First-principles data

1. gaseous B(PH3), name: (phosphine)boron: G0W0@ωB97X-D3(BJ)//ωB97X-D3(BJ) (remark: not checked against measurements; a ground state's spin is unsure) binding energy of occupied level 7 counted down from the HOMO, degenerate levels counted once 15.3 eV, binding energy of occupied level 8 counted down from the HOMO, degenerate levels counted once 15.7 eV, binding energy of occupied level 9 counted down from the HOMO, degenerate levels counted once 22.3 eV
2. gaseous ScMe2(OH), name: hydroxodimethylscandium: G0W0@ωB97X-D3(BJ)//ωB97X-D3(BJ) (remark: not checked against measurements) binding energy of occupied level 7 counted down from the HOMO, degenerate levels counted once 29.8 eV, binding energy of occupied level 8 counted down from the HOMO, degenerate levels counted once 39.0 eV
3. gaseous Ge(NMe2)2, name: bis(dimethylamido)germanium: G0W0@ωB97X-D3(BJ)//ωB97X-D3(BJ) binding energy of occupied level 7 counted down from the HOMO, degenerate levels counted once 14.7 eV, binding energy of occupied level 8 counted down from the HOMO, degenerate levels counted once 15.2 eV, binding energy of occupied level 9 counted down from the HOMO, degenerate levels counted once 15.4 eV, binding energy of occupied level 10 counted down from the HOMO, degenerate levels counted once 15.7 eV, binding energy of occupied level 11 counted down from the HOMO, degenerate levels counted once 17.1 eV, binding energy of occupied level 12 counted down from the HOMO, degenerate levels counted once 19.9 eV